Simulation summary

According to DD-PBE0 on HSE06 geometries, the C-Co pair (C_Si–Co_i) in diamond cubic Si (Fd-3m) (charge 0, spin 1/2, about C2v symmetry, nucleus: Si with 4 Si at 2.35 to 2.46 Å and 1 Co at 2.66 Å, 2.66 Å from the atom with the most spin, mean of 4 alike) (remark: rough, as it's sensitive to the k-mesh; the isotropic part lacks core polarization) has a ²⁹Si isotropic hyperfine coupling constant of -10.7 MHz and an anisotropic part b of the silicon-29 hyperfine interaction (where A∥ = a + 2b) of 1.60 MHz. According to r²SCAN on HSE06 geometries, a B atom occupying a Si lattice site (BSi) in 4H-SiC (4H polytype, charge 0, spin 1/2, on the hexagonal site of Si, about Cs symmetry, nucleus: Si with 4 C at 1.86 to 1.89 Å, 1.86 Å from the atom with the most spin, mean of 2 alike) (remark: the isotropic part lacks core polarization) has a ²⁹Si isotropic hyperfine coupling constant of 26.2 MHz and an anisotropic part b of the silicon-29 hyperfine interaction (where A∥ = a + 2b) of 0.63 MHz.